{"compound": "Zn2HfGeO6", "space_group": "P-1, triclinic", "method": "r2SCAN", "density [g/cc]": 6.76, "energy relative to competing phases [meV/atom]": 70, "cohesive energy [eV atom⁻¹]": 5.32}
{"compound": "NaTbO2", "space_group": "R-3m, rhombohedral", "method": "r2SCAN", "remark": "4f moments left out", "total magnetic moment per atom [μB per atom]": 0.00}
{"compound": "LaAu3C3", "space_group": "P-3m1, trigonal", "method": "r2SCAN", "ΔE_f [eV atom⁻¹]": -0.39}
{"compound": "MgVCrCuZnSn", "space_group": "Cm, monoclinic", "method": "r2SCAN", "remark": "the magnetic order is undecided", "highest magnetic moment on any atom [μB]": 3.68, "J_s [T]": 0.08, "magnitude of the spin polarization at the Fermi level [%]": 4}